1. BaTaS3 (P63/mmc): r²SCAN, from the optical spectrum ħω_p (Drude) 2.57 eV
2. Pt2Bi3 (P63/mmc): r²SCAN+rVV10, from the optical spectrum ħω_p (Drude) 5.59 eV
3. Cu3Se2S (Cmcm): r²SCAN+rVV10, from the optical spectrum ħω_p (Drude) 3.22 eV
4. Sr7Ti9P4O16 (P4/mmm), wavelength: 555, thickness: 200: r²SCAN, from the optical spectrum ħω_p (Drude) 2.13 eV
5. Cu3Al (Pmmn): r²SCAN, from the optical spectrum ħω_p (Drude) 8.16 eV
6. PtZnSn (R-3m): r²SCAN+rVV10, from the optical spectrum ħω_p (Drude) 7.25 eV
7. Li2Sb (F-43m): r²SCAN, from the optical spectrum ħω_p (Drude) 5.44 eV
8. Ta2AlC MAX phase (P63/mmc): r²SCAN, from the optical spectrum ħω_p (Drude) 5.00 eV
9. BaCu2Sn2 (C2/m): r²SCAN, from the optical spectrum ħω_p (Drude) 3.97 eV
10. Mg4Rh2ZnSn (P4/mmm): r²SCAN+rVV10, from the optical spectrum ħω_p (Drude) 5.42 eV
11. Y3In (Pm-3m): r²SCAN, from the optical spectrum ħω_p (Drude) 2.73 eV
12. Cu14ZnB22O33 (Cm), wavelength: 633, thickness: 10: r²SCAN, from the optical spectrum ħω_p (Drude) 3.50 eV
13. MgAuAl (F-43m), wavelength: 633, thickness: 10: PBE, from the optical spectrum ħω_p (Drude) 7.53 eV
14. half-Heusler MgNiSb, wavelength: 633, thickness: 200: PBEsol, from the optical spectrum ħω_p (Drude) 5.90 eV
15. Hg4I (P6/mmm): r²SCAN+rVV10, from the optical spectrum ħω_p (Drude) 4.68 eV
16. Sc3Ti2N5 (C2/m): r²SCAN, from the optical spectrum ħω_p (Drude) 4.84 eV
17. Mo4TcSiB2 (I4/mcm): r²SCAN, from the optical spectrum ħω_p (Drude) 4.59 eV
18. ThP (Fm-3m): r²SCAN, from the optical spectrum ħω_p (Drude) 5.63 eV
19. RbPdH2 (P4/mmm): r²SCAN+rVV10, from the optical spectrum ħω_p (Drude) 4.89 eV
20. MgAuIn (F-43m): r²SCAN, from the optical spectrum ħω_p (Drude) 7.62 eV
21. CaTl2Pb (I4/mmm), wavelength: 532, thickness: 10: PBEsol, from the optical spectrum ħω_p (Drude) 5.87 eV
22. Ba2Nb5O9 (P4/mmm): r²SCAN, from the optical spectrum ħω_p (Drude) 3.07 eV
23. InWO3 (Pm-3m), wavelength: 633, thickness: 10: PBEsol, from the optical spectrum ħω_p (Drude) 5.16 eV
24. CoTeSeBr2 (Pm), wavelength: 1064, thickness: 10: r²SCAN+rVV10, from the optical spectrum ħω_p (Drude) 2.81 eV